Task: estimate the PET-OMat-S (machine-learned potential) result for Hg3SSe2 (space group I-4m2, #119) (on the lattice of Cd3SSe2) (remark: without LO-TO splitting).
Answer: ω_max(Γ) 222 cm^-1

Task: estimate the HSE06 hybrid DFT result for V2Ir3In (space group P4/mmm, #123) (remark: without LO-TO splitting).
Answer: ω_max(Γ) 311 cm^-1

Task: estimate the r2SCAN meta-GGA result for AgZn2I5 (space group P1, #1) (at 3 GPa) (remark: without LO-TO splitting).
Answer: ω_max(Γ) 209 cm^-1

Task: estimate the PET-OMAD-S (machine-learned potential) result for BaPb2Te3 (space group P-3m1, #164) (remark: without LO-TO splitting).
Answer: ω_max(Γ) 120 cm^-1